{"formula": "ordered Si₀.₅Ge₀.₅", "sg": "P6₃mc", "case": "started as P63mc", "xc": "GGA-PBE", "cell parameter a [Å]": 3.950, "unit cell dimension c [Å]": 19.59, "mass per unit volume [g/cm^3]": 3.789, "mean distance to the closest neighbouring atom [Å]": 2.422, "minimum Si–neighbor distance d_min [Å]": 2.403}
{"formula": "GaVGe₂", "sg": "R3m", "case": "at 2 GPa", "xc": "PBE+D3(BJ)", "cell parameter a [Å]": 2.794, "unit cell dimension c [Å]": 28.28, "mass per unit volume [g/cm^3]": 6.928, "mean distance to the closest neighbouring atom [Å]": 2.688, "smallest first-neighbour distance of germanium [Å]": 2.658, "d_max from Ge to its first coordination shell [Å]": 3.184}
{"formula": "Al₃NPAs", "sg": "P3m1", "case": "+1.2% uniaxial strain along [0001]", "xc": "GGA-PBEsol", "cell parameter a [Å]": 3.641, "unit cell dimension c [Å]": 9.202, "mass per unit volume [g/cm^3]": 3.158, "average transverse strain [%]": -0.366}
{"formula": "W₂MoO₉", "sg": "Cmmm", "case": "+2% biaxial strain in the (001) plane", "xc": "GGA-PBEsol", "cell parameter a [Å]": 7.551, "unit-cell parameter b [Å]": 13.04, "unit cell dimension c [Å]": 3.793, "mass per unit volume [g/cm^3]": 5.402, "mean distance to the closest neighbouring atom [Å]": 1.913, "smallest first-neighbour distance of tungsten [Å]": 1.897}
{"formula": "Ga₃Al₂As₃Sb₂", "sg": "I4̄m2", "case": "+0.75% uniaxial strain along [110]", "xc": "GGA-PBE", "cell parameter a [Å]": 4.215, "unit cell dimension c [Å]": 29.55, "mass per unit volume [g/cm^3]": 4.626, "mean distance to the closest neighbouring atom [Å]": 2.550, "smallest first-neighbour distance of arsenic [Å]": 2.523, "d_max from As to its first coordination shell [Å]": 2.527}
{"formula": "NbWRu₂O₈", "sg": "P2/m", "case": "+1.6% biaxial strain in the (100) plane", "xc": "GGA-PBE", "cell parameter a [Å]": 4.709, "unit-cell parameter b [Å]": 2.961, "unit cell dimension c [Å]": 9.792, "mass per unit volume [g/cm^3]": 7.381, "mean distance to the closest neighbouring atom [Å]": 1.993, "smallest first-neighbour distance of niobium [Å]": 2.002}
{"formula": "HfZrO4", "sg": "Pc", "case": "-0.75% biaxial strain in the (100) plane", "xc": "GGA-PBE", "cell parameter a [Å]": 5.196, "unit-cell parameter b [Å]": 5.177, "unit cell dimension c [Å]": 5.312, "mass per unit volume [g/cm^3]": 7.869, "mean distance to the closest neighbouring atom [Å]": 2.083, "smallest first-neighbour distance of oxygen [Å]": 2.046}
{"formula": "GeBiSbS₄", "sg": "I4̄m2", "xc": "DFT-LDA", "cell parameter a [Å]": 5.437, "unit cell dimension c [Å]": 10.66, "mass per unit volume [g/cm^3]": 5.605, "mean distance to the closest neighbouring atom [Å]": 2.679}
{"formula": "Ti₃SeS₂", "sg": "Cm", "case": "+0.8% uniaxial strain along [100]", "xc": "GGA-PBEsol", "cell parameter a [Å]": 8.694, "unit-cell parameter b [Å]": 3.260, "unit cell dimension c [Å]": 6.529, "mass per unit volume [g/cm^3]": 5.250, "mean distance to the closest neighbouring atom [Å]": 2.454, "smallest first-neighbour distance of sulfur [Å]": 2.422}
{"formula": "Nb₂Mo₂Se₅S", "sg": "Pm", "xc": "GGA-PBE", "cell parameter a [Å]": 6.583, "unit-cell parameter b [Å]": 3.369, "unit cell dimension c [Å]": 9.119, "mass per unit volume [g/cm^3]": 6.842, "mean distance to the closest neighbouring atom [Å]": 2.535, "∠(a, c) of the conventional cell [degrees]": 105.1}
{"formula": "AlB₂As₃", "sg": "P3̄m1", "xc": "PBE+D3(BJ)", "cell parameter a [Å]": 3.358, "unit cell dimension c [Å]": 19.87, "mass per unit volume [g/cm^3]": 4.678, "mean distance to the closest neighbouring atom [Å]": 2.082, "smallest first-neighbour distance of aluminum [Å]": 2.118, "d_max from Al to its first coordination shell [Å]": 2.118}
{"formula": "Ba₂ZrVO₆", "sg": "I4/mmm", "xc": "PBE+U", "cell parameter a [Å]": 5.855, "unit cell dimension c [Å]": 8.103}